Simulation summary

NiGaO₃ (space group P1̄, No. 2) | r2SCAN+U | magnetization M 0.00 μ_B/atom
BiS₂ (space group P2₁/c, No. 14) | r2SCAN+rVV10 | magnetization M 0.00 μ_B/atom
MgIrAs2Se6 (space group C2/m) | r2SCAN+rVV10 | magnetization M 0.00 μ_B/atom
Mo₃Bi (space group Pm3̄n, No. 223) | r2SCAN+rVV10 | magnetization M 0.00 μ_B/atom